Within DFT (r2SCAN), Cr at the Σ5 (310)[001] symmetric tilt grain boundary in fcc Cu (substituting on the most compressed Cu site, one solute atom per 0.81 nm²) (remark: this method missed its lab check) is found to have an E_seg relative to a substitutional site in bulk Cu (negative if bound) of 0.28 eV.